HSE run on CsYCdS3 (space group Cmcm) finished: calculated minimum direct band gap = 3.84 eV